First-principles data

Pb2CoN2 in I4/mmm, no. 139 was studied in DFT-PBEsol (remark: not the ground state), where its electronic density of states near the Fermi level (within about 0.2 eV) equals 0.712 states/eV per atom, its spin polarisation in the vicinity of the Fermi level equals -37.43 % and its largest local spin magnetic moment μ_spin equals 1.686 μB. HgCuSTe in P-4m2 was studied in DFT-PBE, where its electronic density of states near the Fermi level (within about 0.2 eV) equals 0.551 states/eV per atom, its polycrystalline shear modulus in the Voigt-Reuss-Hill approximation equals 10.99 GPa, its Young's modulus E in the Hill approximation equals 30.81 GPa, its C11 equals 67.17 GPa, its C12 equals 36.98 GPa and its C13 equals 47.21 GPa. Ti3PtSi4 in Pm (+1.5% biaxial strain in the (001) plane) was studied in DFT-PBEsol, where its electronic density of states near the Fermi level (within about 0.2 eV) equals 0.670 states/eV per atom, its ΔE vs. the undeformed cell equals 3.731 meV/atom and its average in-plane normal stress (+ tensile, − compressive) equals 2.676 GPa. Within DFT-PBE, RuFeNiAl in F-43m, no. 216 is found to have an electronic density of states near the Fermi level (within about 0.2 eV) of 0.785 states/eV per atom, an average Fermi velocity of 2.453 10⁵ m/s, a spin polarisation in the vicinity of the Fermi level of -63.69 % and a largest local spin magnetic moment μ_spin of 2.985 μB. W2CSi in R-3m, no. 166 was studied in DFT-PBEsol, where its electronic density of states near the Fermi level (within about 0.2 eV) equals 0.622 states/eV per atom and its average Fermi velocity equals 5.146 10⁵ m/s. Within DFT (LDA), ordered W0.5Mo0.5 in R-3m, no. 166 (external pressure of 6 GPa) (remark: doubtful: the k-mesh, or the interpolation on it, may be too coarse) is found to have an electronic density of states near the Fermi level (within about 0.2 eV) of 0.780 states/eV per atom and an average Fermi velocity of 6.889 10⁵ m/s. ZrMo3C2N2 in P-3m1, no. 164 was studied in DFT-PBEsol, where its electronic density of states near the Fermi level (within about 0.2 eV) equals 0.368 states/eV per atom. Within DFT (LDA), HfTa4C5 in R-3m, no. 166 is found to have an electronic density of states near the Fermi level (within about 0.2 eV) of 0.272 states/eV per atom. Within WC, SrPbNb2O6 in P4/mmm, no. 123 (+2% [001] uniaxial strain) is found to have an electronic density of states near the Fermi level (within about 0.2 eV) of 0.328 states/eV per atom. Ca2CuO3 in Immm, no. 71 was studied in AM05, where its electronic density of states near the Fermi level (within about 0.2 eV) equals 0.116 states/eV per atom. Ce2RuAlO6 in P4/mmm, no. 123 was studied in DFT (LDA), where its electronic density of states near the Fermi level (within about 0.2 eV) equals 1.407 states/eV per atom, its spin polarisation in the vicinity of the Fermi level equals 81.67 % and its largest local spin magnetic moment μ_spin equals 0.783 μB. simple cubic Sb was studied in DFT (LDA) (remark: doubtful), where its electronic density of states near the Fermi level (within about 0.2 eV) equals 0.487 states/eV per atom. ordered Sn0.375Si0.125Ge0.5 in P-43m, no. 215 ((001) plane strained biaxially by +1.6%) was studied in DFT-PBEsol, where its electronic density of states near the Fermi level (within about 0.2 eV) equals 0.053 states/eV per atom. Within DFT-PBEsol, GaInNSb in P4/mmm, no. 123 is found to have an electronic density of states near the Fermi level (within about 0.2 eV) of 0.575 states/eV per atom and an average Fermi velocity of 6.600 10⁵ m/s. Within rev-vdW-DF2, InBiS2 in P3m1 (on the lattice of AgBiS2) is found to have an electronic density of states near the Fermi level (within about 0.2 eV) of 0.696 states/eV per atom and an average Fermi velocity of 2.997 10⁵ m/s. Cu3Mg2CdAs4 in P-42m, no. 111 (keeping the Cu3Mg2CdP4 lattice) was studied in TPSS, where its electronic density of states near the Fermi level (within about 0.2 eV) equals 0.414 states/eV per atom.